Calculated properties

| formula | space group | theory | result |
|---|---|---|---|
| Sn4Si9C | Cm | DFT-r2SCAN | average nearest-neighbor distance around Sn (CN = 4) 2.641 Å |
| SnSi6Ge5 | P1 | DFT-PBEsol | average nearest-neighbor distance around Sn (CN = 4) 2.616 Å |
| Sn3Si3Ge8 | Cm | DFT-r2SCAN | average nearest-neighbor distance around Sn (CN = 4) 2.615 Å; average nearest-neighbor distance around Si (CN = 4) 2.445 Å |
| SnGeSi2O8 | P1 | DFT-r2SCAN | average nearest-neighbor distance around Sn (CN = 4) 1.930 Å |